## Y6TaNbO14 (C2/m)
GGA-PBEsol results
remark: doubtful: the cell and its end members may not have kept one structure
energy of mixing from Y3TaO7 and Y3NbO7 in the Cmcm structure: 0.015 meV/atom